an isolated pair of neutral Al and Zn atoms (lowest electronic state found, classical scattering by the repulsive part of the potential, by centre-of-mass energy) was studied in scalar-relativistic Hartree-Fock (remark: not checked against measurements), where its momentum-transfer cross section (at 100 eV) equals 2.94 Å², its momentum-transfer cross section (at 300 eV) equals 1.76 Å², its momentum-transfer cross section (at 1000 eV) equals 0.864 Å² and its momentum-transfer cross section (at 3000 eV) equals 0.398 Å².
Within scalar-relativistic MP2, an isolated neutral Mg–Se atom pair (lowest electronic state found, classical scattering by the repulsive part of the potential, by centre-of-mass energy) (remark: not checked against measurements) is found to have a momentum-transfer cross section (at 100 eV) of 3.14 Å², a momentum-transfer cross section (at 300 eV) of 1.81 Å², a momentum-transfer cross section (at 1000 eV) of 0.906 Å² and a momentum-transfer cross section (at 3000 eV) of 0.413 Å².